Simulation summary

## Y-doped GaAs (F-43m, 6.25% of Ga sites substituted, 1.4×10²¹ cm⁻³), periodic dopants in charge state q = 0, undoped lattice parameters from r2SCAN, w/o SOC
TASK on r2SCAN geometries results
remark: not checked against measurements
mean energy of the lowest Y d level in the conduction band (above the valence band edge): 2.93 eV
bottom of the lowest Y d level in the conduction band (above the valence band edge): 2.27 eV
top of the lowest Y d level in the conduction band (above the valence band edge): 3.29 eV
filling of the lowest Y d level in the conduction band: 0.0 %
share on Y of the lowest Y d level in the conduction band: 33 %